Q: What does N12 give for the (110) surface of Ag4CuAl3 in P2/m (9.8 Å film)?
A: The work function Φ is 4.25 eV.

Q: What does DFT-LDA give for a (10-10) film of Ba2LaAg6 (about 7 Å thick ({11-20} on the underlying hexagonal axes), with Cd for the outermost Ag)?
A: The work function Φ is 3.44 eV.

Q: What does r²SCAN give for the (101) tetragonal SrRuGa surface in No. 129 (11.3 Å film)?
A: The work function Φ is 3.78 eV.

Task: estimate the r²SCAN+rVV10 result for a 2D sheet of tetragonal V3S2 in No. 139 (1 layer).
Answer: work function Φ 4.42 eV

Task: estimate the r²SCAN+SOC result for the (100) surface of YRh3P in I4mm (3.9 Å film).
Answer: work function Φ 4.13 eV

Task: estimate the WC result for a (0001) film of FeCo4 (about 8 Å thick ({111} on the underlying cubic axes)).
Answer: work function Φ 4.02 eV

Q: What does r²SCAN-L give for the (010) orthorhombic Sr2CaGa2Ge2 surface in No. 71 (11.6 Å film)?
A: The work function Φ is 3.42 eV.

Task: estimate the r²SCAN result for the (100) monoclinic Sc2PdZn6 surface in No. 12 (9.0 Å film).
Answer: work function Φ 3.68 eV

Task: estimate the r²SCAN result for the (010) orthorhombic In2Al surface in No. 70 (9.7 Å film).
Answer: work function Φ 4.07 eV

Q: What does HSE give for the (010) orthorhombic Zr6FeCo5 surface in No. 65 (6.7 Å film) (remark: doubtful)?
A: The work function Φ is 3.90 eV.

Task: estimate the GGA-PBEsol result for the (0001) hexagonal Ag3InGa3 surface in No. 194 (7.1 Å film).
Answer: work function Φ 4.34 eV

Q: What does BEEF-vdW give for the (101) surface of Ta3Mo in P4/nmm (9.4 Å film)?
A: The work function Φ is 3.95 eV.

Task: estimate the r²SCAN result for a 2D sheet of monoclinic FeTa2S6 in No. 12 (2 layers) (remark: doubtful).
Answer: work function Φ 5.50 eV

Task: estimate the N12 result for the (001) orthorhombic Ni8Sn2Sb surface in No. 71 (5.5 Å film).
Answer: work function Φ 4.22 eV

Q: What does r²SCAN give for a film, in (100) orientation, of Rh4NiZn (about 13 Å thick (on the ordered crystal's own axes), with Fe for the outermost Ni) (remark: doubtful)?
A: The work function Φ is 5.01 eV.

Task: estimate the r²SCAN result for the (110) surface of ZrAu2Ga in Fm-3m (7.0 Å film).
Answer: work function Φ 4.41 eV

Task: estimate the mBEEF result for the (110) tetragonal HfTiTaPd surface in No. 99 (11.4 Å film).
Answer: work function Φ 4.11 eV

Q: What does r²SCAN+D3(BJ)-ATM give for the (010) monoclinic ScPdAu4 surface in No. 12 (17.3 Å film)?
A: The work function Φ is 4.80 eV.

Task: estimate the r²SCAN+rVV10 result for the (11-20) surface of CoCu in R-3m (3.7 Å film).
Answer: work function Φ 4.41 eV

Task: estimate the DFT-LDA result for a 2D sheet of orthorhombic Ni2BiS in No. 51 (1 layer).
Answer: work function Φ 4.38 eV

Task: estimate the r²SCAN result for the (010) orthorhombic Ba5ZnIn2 surface in No. 55 (21.2 Å film).
Answer: work function Φ 2.06 eV

Task: estimate the GGA-PBEsol result for the (110) tetragonal TiRu3RhAl3 surface in No. 99 (10.6 Å film).
Answer: work function Φ 4.74 eV

Task: estimate the r²SCAN result for the (101) surface of η-Mn3N2 in I4/mmm (5.4 Å film) (remark: not the ground state; doubtful: the run may have ended in a false, metastable or unconverged electronic or spin state).
Answer: work function Φ 3.18 eV

Task: estimate the r²SCAN result for a film, in (110) orientation, of Ru4RhAl5 (about 9 Å thick ({310} on the underlying cubic axes), with In for the outermost Al).
Answer: work function Φ 4.05 eV